Calculated properties

Within GGA-PBEsol, NiCo6Al (P4/mmm) is found to have a magnetization M of 1.1 μB per atom. vanadium monotelluride (VTe) (Cmcm, orthorhombic) (-1.2% [100] uniaxial strain) was studied in GGA-PBEsol, where its magnetization M equals 0.0 μB per atom. Ca₂EuSn₄ (Immm, orthorhombic) was studied in BLYP+U, where its magnetization M equals 1.0 μB per atom. CoMgMn₂ (F4̄3m, cubic) (using the Mn₂CoAl cell parameters) was studied in HSE (remark: doubtful), where its magnetization M equals 0.2 μB per atom.